Calculated properties

r²SCAN gives Pd₃Mn on top of a-Al₂O₃ (remark: a learned potential made the glass) a vacuum work function of the separated metal slab of 4.705 eV and an unrelaxed work of separation of 1.131 J/m^2.
r²SCAN predicts that crystalline Re₃Zr on top of a-ZrO₂ (remark: a learned potential made the glass) has a vacuum work function of the separated metal slab of 3.933 eV and an unrelaxed work of separation of 3.785 J/m^2.
r²SCAN predicts that largely disordered CaIr on top of a-Al₂O₃, interfacial oxygen 2 nm⁻² (remark: a learned potential made the glass) has a vacuum work function of the separated metal slab of 2.851 eV and an unrelaxed work of separation of 3.143 J/m^2.
r²SCAN predicts that crystalline W₃Zr on top of a-ZrO₂, interfacial oxygen 4.5 nm⁻² (remark: a learned potential made the glass) has a vacuum work function of the separated metal slab of 4.545 eV and an unrelaxed work of separation of 3.869 J/m^2.
r²SCAN predicts that largely disordered HfNi on top of a-Al₂O₃, interfacial oxygen 2 nm⁻² (remark: a learned potential made the glass) has a vacuum work function of the separated metal slab of 4.039 eV and an unrelaxed work of separation of 4.007 J/m^2.
r²SCAN gives crystalline WZrN₂ on top of a-HfSiO₄ (remark: a learned potential made the glass) a vacuum work function of the separated metal slab of 4.367 eV and an unrelaxed work of separation of 0.963 J/m^2.
r²SCAN predicts that largely disordered CdZn on top of a-HfO₂, interfacial oxygen 7 nm⁻² (remark: a learned potential made the glass) has a vacuum work function of the separated metal slab of 4.988 eV.
r²SCAN predicts that Tl₃Ta on top of a-HfO₂ (remark: a learned potential made the glass) has a vacuum work function of the separated metal slab of 3.659 eV and an unrelaxed work of separation of 0.700 J/m^2.
r²SCAN gives NbPd on top of a-ZrO₂ (remark: a learned potential made the glass) a vacuum work function of the separated metal slab of 4.105 eV and an unrelaxed work of separation of 2.480 J/m^2.
r²SCAN gives crystalline HfW on top of a-ZrO₂, interfacial oxygen 2 nm⁻² (remark: a learned potential made the glass) a vacuum work function of the separated metal slab of 4.053 eV and an unrelaxed work of separation of 4.191 J/m^2.
r²SCAN gives Bi₃Ir on top of a-Al₂O₃ (remark: a learned potential made the glass) a vacuum work function of the separated metal slab of 3.989 eV and an unrelaxed work of separation of 0.177 J/m^2.
r²SCAN predicts that crystalline HfTiN₂ on top of a-ZrO₂, interfacial oxygen 7 nm⁻² (remark: a learned potential made the glass) has a vacuum work function of the separated metal slab of 5.349 eV.
r²SCAN predicts that crystalline Ta₃ZrN₄ on top of a-HfO₂ (remark: a learned potential made the glass) has a vacuum work function of the separated metal slab of 4.631 eV and an unrelaxed work of separation of 1.248 J/m^2.
r²SCAN predicts that MgRu on top of a-HfO₂ (remark: a learned potential made the glass) has a vacuum work function of the separated metal slab of 3.333 eV and an unrelaxed work of separation of 2.246 J/m^2.
r²SCAN predicts that InPt on top of a-HfSiO₄ (remark: a learned potential made the glass) has a vacuum work function of the separated metal slab of 4.169 eV and an unrelaxed work of separation of 0.463 J/m^2.
r²SCAN predicts that crystalline Zr₃WC₄ on top of a-Al₂O₃, interfacial oxygen 2 nm⁻² (remark: a learned potential made the glass) has a vacuum work function of the separated metal slab of 4.442 eV and an unrelaxed work of separation of 3.097 J/m^2.